Calculated properties

- gas-phase formation of Mo(CH3O)F5 and HF from MoF6 and CH3OH by protonolysis: ωB97X-D3(BJ) length of the newly formed Mo–O bond in the first product 1.79 angstrom, Mayer bond order (MBO) of the newly formed Mo–O bond in the first product 1.17, Hirshfeld stockholder charge on the first product's molybdenum atom 1.09 e, r(H–F) for the bond formed in the second product 0.93 angstrom, MBO of the newly formed H–F bond in product 2 0.97
- the product complex of the gas-phase reaction MoOF4 + Si(NH2)3 → MoF4 + Si(O)(NH2)3, doublet; second reactant: a molecular model of a K centre, which is a threefold Si with an unpaired electron; surface modeled: silicon nitride: ωB97X-D3(BJ) r(Mo–O) of the scissile bond 1.85 angstrom, bond order (Mayer) of the Mo–O bond broken on going from reactants to products 1.02, Si-O bond distance (bond that forms during the reaction) 1.66 angstrom, Mayer bond order for the silicon–oxygen bond established in the course of the reaction 1.04
- the gas-phase reaction MoCl5 + Si(OCH3)(OSiH3)3 → Mo(CH3O)Cl4 + SiCl(OSiH3)3, second reactant: a molecular model of a methoxy group; surface modeled: silica: ωB97X-D3(BJ) length of the newly formed Mo–O bond in the first product 1.76 angstrom, Mayer bond order (MBO) of the newly formed Mo–O bond in the first product 1.16, Hirshfeld stockholder charge on the first product's molybdenum atom 0.72 e, r(Si–Cl) for the bond formed in the second product 2.06 angstrom, MBO of the newly formed Si–Cl bond in product 2 1.12, partial atomic charge (Hirshfeld) of the reaction-center Si in product 2 0.57 e
- gas-phase formation of MoO2(CH3O)I and HI from MoO2I2 and CH3OH by protonolysis: ωB97X-D3(BJ) length of the newly formed Mo–O bond in the first product 1.84 angstrom, Mayer bond order (MBO) of the newly formed Mo–O bond in the first product 0.95, Hirshfeld stockholder charge on the first product's molybdenum atom 0.88 e, r(H–I) for the bond formed in the second product 1.61 angstrom, MBO of the newly formed H–I bond in product 2 0.99
- gas-phase protolysis MoH2Cp2 + CH3OH → MoH(CH3O)Cp2 + H2: ωB97X-D3(BJ) length of the newly formed Mo–O bond in the first product 2.03 angstrom, Mayer bond order (MBO) of the newly formed Mo–O bond in the first product 0.76, Hirshfeld stockholder charge on the first product's molybdenum atom 0.49 e, interatomic distance for the second product's new H-H bond 0.76 angstrom, Mayer bond order (MBO) of the H–H bond formed in the second product 1.00
- gaseous MoOS⁺, doublet, cation of: oxosulfidomolybdenum: ωB97X-D3(BJ) r(Mo-O) 1.629 angstrom, r(Mo-S) 2.060 angstrom, O–Mo–S angle 106 deg
- gas-phase oxygen atom transfer reaction MoO2Cl2 + CO → MoOCl2 + CO2: ωB97X-D3(BJ) d(Mo-O) for the reacting bond of reactant 1 1.66 angstrom, MBO(Mo–O) for the reacting bond in the first reactant 1.99, Hirshfeld atomic charge on molybdenum in reactant 1 0.89 e
- the third transition state in the aqueous cleavage of the Mo-O bond of MoO2(OH)-OMoO2OH (a cluster model of MoO3) by HF with H3O⁺, 3 further explicit waters, etchant at 1 mol/L, its parts already together, a path on which the metal first binds the new group; at this point: Mo-O breaks: B3LYP-D4/C-PCM internuclear distance of the scissile Mo–O bond to the leaving group 3.205 angstrom, magnitude of the imaginary frequency ν‡ 58 cm^-1
- second activated complex formed as HF acts with H3O⁺ to break the Mo–O bond of MoO2(OH)-OMoO2OH (a cluster mimicking MoO3) in aqueous solution, 3 further explicit waters, etchant at 1 mol/L, its parts already together, a path on which the metal first binds the new group; at this point: H transfer: B3LYP-D4/C-PCM internuclear distance of the scissile Mo–O bond to the leaving group 2.305 angstrom, magnitude of the imaginary frequency ν‡ 407 cm^-1
- transition state of the gas-phase silylation MoO2(acac)2 + SiH4 → MoO2(SiH3)(acac) + Hacac, singlet path; Hacac: acetylacetone (enol), acac: acetylacetonate: ωB97X-V r(Mo–O) for the bond being broken 2.13 angstrom, Mo–O Mayer BO (bond being broken) 0.41, r(H–Si) for the bond being broken 1.76 angstrom, H–Si Mayer BO (bond being broken) 0.35, length of the developing molybdenum–silicon bond 2.85 angstrom, forming-bond Mo-Si Mayer BO 0.58
- gaseous MoOBr4, name: tetrabromooxomolybdenum: ωB97X-D3(BJ) r(Mo-O) 1.627 angstrom, distance between the central Mo atom and a coordinating Br atom 2.422 angstrom, smallest ∠(Br–Mo–Br) 86 deg, largest bromine–molybdenum–bromine bond angle 152 deg, Br–Mo–O angle 104 deg
- second saddle point along the reaction coordinate for Mo–O cleavage by H2PO4⁻ in water (MoO3 modeled as a MoO2(OH)-OMoO2OH cluster), 3 further explicit waters, etchant at 1 mol/L, a path on which the metal first binds the new group; at this point: Mo-O breaks: B3LYP-D4/C-PCM (remark: the vibrations don't confirm a saddle) internuclear distance of the scissile Mo–O bond to the leaving group 3.580 angstrom